DD-r2SCAN gives Co at the Ti position in tetragonal SrTiO3 (No. 140) (total magnetization (μB): 4 for q = -1, 3 for q = -2) (remark: depends on the cell's size; may include a distortion of the host itself) a double acceptor level (2-/-) above E_v of 1.99 eV and a double acceptor level (2-/-) below E_c of 1.76 eV. harmonic transition-state theory on r2SCAN+rVV10//rev-vdW-DF2 gives Co(CH2CHCH2)(CO)3* → Co(CH2CHCH)(CO)3* + H* on the Si-terminated CoSi2(111) surface with 6.1 CH2CHCH2/nm² preadsorbed (A = 1.49 nm²) (remark: the same calculation in rev-vdW-DF2 missed its lab check on clean surfaces' barriers; the surface itself rearranges; may be too fast, as any rise to the separated fragments isn't counted) a log₁₀ of the forward rate constant k_f (s⁻¹) at 200 °C of -11.2, a log₁₀ of the forward rate constant k_f (s⁻¹) at 300 °C of -7.2, a log₁₀ of the forward rate constant k_f (s⁻¹) at 400 °C of -4.4 and a log₁₀ of the reaction probability per gas-surface collision at 300 °C, without blocking by the layer of -18.8. ωB97M-V/C-PCM//B3LYP-D4 predicts that the aqueous cleavage of the Si-P bond of SiF3-PH2 (a cluster model of phosphorus-doped silicon) by OH⁻ (3 further explicit waters, etchant at 1 mol/L, associative path) (remark: this method missed its lab check; no saddle was found, so a constrained structure stands in for it) has a ΔG‡(TS1) vs. separated reactants (Si–O formation + H transfer, 25 °C) of 40.3 kJ/mol. rev-vdW-DF2 predicts that interstitially dissolved F in the subsurface region of RuAl(110) terminated by Al and Ru (most favorable subsurface site in the top 2.15 Å for the most weakly adsorbed atom at a coverage of 5.3 F atoms per nm² (4 per supercell), the rest left on the surface) has a smallest of the three fluorine vibration frequencies in the rigid-lattice approximation of 249 1/cm, a ν_mid(F) (middle of 3 modes, fixed host) of 359 1/cm and a highest of the three F normal-mode frequencies in a rigid host of 409 1/cm. RPBE predicts that Al at the coincidence boundary between Rh (111) and hexagonal wurtzite AlN (000-1) terminated by N (one solute per 0.75 nm² of interface, lattice-matched at 4:3 surface cells with a 30° twist, mismatch strain of -0.1% and -0.1% taken up by AlN) (remark: not checked against measurements; an idealized interface, with no sites tried inside the AlN) has a lowest segregation energy, referenced to a substitutional site in bulk Rh (negative values favour segregation) of -0.29 eV. r²SCAN predicts that Mo-doped α-Ga2O3 (R-3c) with 3.12% of the Ga sites substituted (1.3×10²¹ cm⁻³) (neutral dopants in a periodic supercell, undoped r2SCAN lattice parameters, without SOC) (remark: not checked against measurements) has a supercell magnetic moment per dopant atom of 3 μB, an on-site magnetic moment of molybdenum of 2.48 μB and a moment carried by the atoms neighbouring molybdenum of 0.13 μB. PBE0-D3(BJ)/SMD//B3LYP-D4 predicts that the Ge-Ge bond rupture of Ge(OH)-Ge under attack by OH⁻ in aqueous solution, at a corner of a ten-atom cage of germanium with H caps, as on a (111) face (cluster model) (adduct-free direct pathway, 1 M etchant, 3 added explicit waters) (remark: this method missed its lab check; the change with temperature is unreliable; ωB97M-V's barriers for Ge and SiGe are far above those from measured etch rates) has a log10 of the pseudo-first-order Eyring rate constant per bond in s⁻¹ at 80 °C and 1 mol/L etchant of -2.4. ωB97M-V/C-PCM//B3LYP-D4 predicts that the aqueous cleavage of the Si-O bond of SiF-O at a corner of the cube Si8O12, whose other corners bear H (a cluster model of SiO2) by F⁻ (3 further explicit waters, etchant at 1 mol/L, associative path) (remark: this method missed its lab check) has a Gibbs free energy of the reactant complex relative to the separated reactants at 25 °C of 41.5 kJ/mol, a Gibbs energy of activation Δ‡G for TS1 measured from the isolated reactants (formation of the Si-F bond, 25 °C) of 44.1 kJ/mol, a free energy of the adduct intermediate relative to the isolated reactants at 25 °C of 17.3 kJ/mol, a free energy of the second transition state (Si–O bond breaking) relative to the isolated reactants at 25 °C of 64.0 kJ/mol and a ΔG_PC relative to isolated reactants (T = 25 °C) of 1.3 kJ/mol.